Calculated properties

When TlRa<sub>2</sub>TaO<sub>6</sub> [Fm-3m, no. 225] (start: r²SCAN) is calculated with GW (G₀W₀@r²SCAN), the calculated band gap E<sub>g</sub> is 3.92 eV.
When Rb2CoMnS4 [C2] is calculated with DFT-r2SCAN, the calculated band gap E<sub>g</sub> is 0.26 eV.
When Ac<sub>5</sub>Pt<sub>3</sub> [P6<sub>3</sub>/mcm, no. 193] is calculated with r²SCAN+rVV10, the calculated band gap E<sub>g</sub> is 0.00 eV.
We ran DFT-r2SCAN on SmSb2Te [Cmcm] (remark: 4f levels left out) and found that its calculated band gap E<sub>g</sub> is 0.00 eV.